the monoclinic Bi3AsTe3(010) surface [P21/m] (10.8 Å film) was studied in BLYP, where its workfunction equals 4.2 eV.

Within PBEsol, the tetragonal YB4(101) surface [P4/mbm] (3.5 Å film) is found to have a workfunction of 4.1 eV. Measurements on YB4 (phase not stated) find a work function of 3.2 eV (1530 to 1890 K, Richardson value, powder cathode on Ta after conditioning, thermionic emission).

Within LDA, the tetragonal VSiSb(100) surface [P4/nmm] (5.3 Å film) is found to have a workfunction of 4.8 eV.

the cubic Mn2TaGe(110) surface [Fm-3m] (4.2 Å film) was studied in r2SCAN+rVV10, where its workfunction equals 4.4 eV.

the rhombohedral GaGeSb(10-11) surface [R-3m] (14.5 Å film) was studied in PBEsol, where its workfunction equals 4.5 eV.

Within MGGAC, a (001) slab of SnLa2O (about 9 Å thick (on the ordered crystal's own axes), with Lu for the outermost La) (remark: doubtful) is found to have a workfunction of 4.2 eV.

The (010) surface of PdNiAu2Sn6 [P21/c] (6.4 Å film) was studied in PBEsol, where its workfunction equals 4.2 eV.

Within r²SCAN, the tetragonal CoCaSi(100) surface [P4/nmm] (5.8 Å film) is found to have a workfunction of 2.8 eV.

Within r2SCAN+D3(BJ)+SOC, the tetragonal Al2Pt2Ba(100) surface [I4/mmm] (8.5 Å film) is found to have a workfunction of 3.3 eV.

Within r2SCAN+D3(BJ)-ATM, the tetragonal RhTi2(001) surface [I4/mmm] (14.5 Å film) is found to have a workfunction of 4.2 eV.

the tetragonal NiPt8(001) surface [I4/mmm] (7.7 Å film) was studied in r2SCAN+rVV10, where its workfunction equals 5.7 eV.

Within r²SCAN, the (010) surface of La3NTeSe [P21/m] (6.3 Å film) is found to have a workfunction of 2.7 eV.

Within r2SCAN+SOC, the (100) surface of LaTiAlGe2 [I-4m2] (10.2 Å film) is found to have a workfunction of 4.0 eV.

Within HSE06, the cubic InAg2Ca(110) surface [Fm-3m] (7.3 Å film) is found to have a workfunction of 3.5 eV.

the hexagonal Zn3Ta(10-10) surface [P63/mmc] (11.9 Å film) was studied in PBEsol, where its workfunction equals 4.5 eV.

the tetragonal Sc4AsS3(100) surface [I4/mmm] (7.8 Å film) was studied in r²SCAN, where its workfunction equals 3.0 eV.

The (100) surface of Nb5W2 [I4/mmm] (4.8 Å film) was studied in r2SCAN+SOC, where its workfunction equals 3.6 eV.

Within HSE06, the trigonal MnAgSe2(11-20) surface [P-3m1] (5.6 Å film) is found to have a workfunction of 5.5 eV.

The (110) surface of Hf3Fe2In [P4/mmm] (12.9 Å film) was studied in r²SCAN, where its workfunction equals 4.3 eV.

A (10-10) slab of Ni5Mn (about 7 Å thick ({11-20} on the underlying hexagonal axes), with Pt for the outermost Ni) was studied in HSE06 (remark: doubtful), where its workfunction equals 4.9 eV.

The (100) surface of Ta5Ru [C2/m] (9.7 Å film) was studied in r²SCAN, where its workfunction equals 4.0 eV.

the tetragonal NiMoNb2(110) surface [P4/mmm] (9.1 Å film) was studied in vdW-DF-C09, where its workfunction equals 4.3 eV.

Within HISS, a (11-20) slab of In2CuNi2 (about 8 Å thick (on the ordered crystal's own axes)) is found to have a workfunction of 4.4 eV.

Within PBEsol, the hexagonal Cu4Ti3Ge2(10-10) surface [P-62m] (21.2 Å film) is found to have a workfunction of 3.8 eV.